First-principles data

* Y2Pt2Sn (Immm): r²SCAN+rVV10 density of states within about 0.2 eV of the Fermi energy 0.577 states/eV per atom
* Ni$_5$Pt (P$\bar{6}$m2): HSE (remark: doubtful: the cell isn't fully relaxed) density of states within about 0.2 eV of the Fermi energy 0.279 states/eV per atom, spin polarization around the Fermi energy -8.55 %, maximum local spin moment 1.325 μB
* PtVGe (P2$_1$/m), +1.5% isotropic strain within the (100) plane: r²SCAN+SOC density of states within about 0.2 eV of the Fermi energy 0.524 states/eV per atom
* MoNb$_7$ (I4/mmm): OFR2 density of states within about 0.2 eV of the Fermi energy 1.296 states/eV per atom